1. dinickel boride in I4/mcm, No. 140: PBEsol cell parameter a 4.919 Å, cell length c 4.210 Å, mass per unit volume 8.360 g/cm³, average nearest-neighbor distance 2.108 Å [lab value: a = 4.99, c = 4.244 Å (CuAl2 type), density 7.9 g/cm³ (298 K)]
2. Ag2AuIn in P-6m2, No. 187: r2SCAN (remark: without LO-TO splitting) top zone-centre optical mode 159 cm^-1
3. Ca2Si in Fm-3m: PBEsol average volume per atom 30 Å3/atom
4. alpha-Ti in P63/mmc, +0.8% biaxial strain in the (0001) plane: GFN1-xTB (tight binding) lowest zone-center optical phonon frequency (negative if imaginary) 153.7 cm^-1